(100) ordered Sr₀.₂Ca₀.₈S surface (space group C2/m), 11.6 Å thick film by r²SCAN+D3(BJ) → surface energy 1.5 J/m²
Ta₃Nb₄CN₆ (space group I4mm), O(N) center (site 3 of 6), 8.33% O substitution by r2SCAN → density of states within about 0.4 eV of the Fermi level 0.377 states/eV per atom
Sc2SiSe (space group R-3m), (11-20) surface, 5.7 Å film by r²SCAN+SOC → surface energy 1.5 J/m²
CdZnHg2STe3 (space group Amm2) by LDA → energy of mixing from CdHg3STe3 and CdZn3STe3 in the Amm2 structure 2.176 meV/atom